DFT results

r²SCAN gives the Σ3 (331)/(5 5 11)[1-10] asymmetric tilt grain boundary in fcc Cu a min. Cu-Cu interatomic distance, d_min of 2.43 Å.